First-principles data

Formula	Space group	Case	Functional	Remark	Result
monoclinic HfO2	-	yttrium–nitrogen defect pair (Y_Hf–N_O), charge +3, spin 1/2, on the O site with 3 Hf at a mean 2.08 Å, about C1 symmetry, nucleus: O with 1 N at 1.36 Å and 3 Hf at 2.26 to 2.36 Å, 1.36 Å from the atom with the most spin	DD-PBE0 on HSE06 geometries	-	¹⁷O Fermi contact term -12.8 MHz; ¹⁷O anisotropic hfi parameter (A∥ − a)/2 -22.0 MHz; ¹⁷O CQ -12.2 MHz; Voronoi spin population of the atom 0.114 electrons
sapphire (Al2O3)	-	vacancy–zinc defect pair (V_Al–Zn_Al), charge -1, spin 3/2, about C1 symmetry, nucleus: O with 3 Al at 1.87 to 1.94 Å, with the most spin	hybrid DFT (HSE06)	the ground state is unsure	¹⁷O Fermi contact term -16.4 MHz; ¹⁷O anisotropic hfi parameter (A∥ − a)/2 -40.6 MHz; ¹⁷O CQ -13.1 MHz; η_EFG 0.22; Voronoi spin population of the atom 0.783 electrons; site-projected net spin of s character (PAW sphere) 0.012 electrons
baddeleyite (ZrO2)	-	hydrogen–silicon defect pair (H_i–Si_Zr), charge 0, spin 1/2, about C1 symmetry, nucleus: O with 3 Zr at 2.10 to 2.20 Å, 2.63 Å from the atom with the most spin	DD-PBE0 on HSE06 geometries	this charge is never the stable one	¹⁷O Fermi contact term -20.8 MHz; ¹⁷O anisotropic hfi parameter (A∥ − a)/2 -4.20 MHz; ¹⁷O CQ 0.90 MHz; Voronoi spin population of the atom 0.035 electrons
ZrHfO4	Pc	tantalum–fluorine defect pair (Ta_Hf–F_O), polar orthorhombic phase, Hf and Zr in alternate (001) planes, charge -1, spin 1/2, on the O site with 2 Hf and 2 Zr at a mean 2.19 Å, about C1 symmetry, nucleus: O with 1 Ta at 2.09 Å, 2 Zr at 2.09 to 2.10 Å and 1 Hf at 2.48 Å, 2.09 Å from the atom with the most spin	r2SCAN on HSE06 geometries	this charge is never the stable one; in a test radical the isotropic part was over 25% off the all-electron value	¹⁷O Fermi contact term -5.17 MHz; ¹⁷O anisotropic hfi parameter (A∥ − a)/2 -5.65 MHz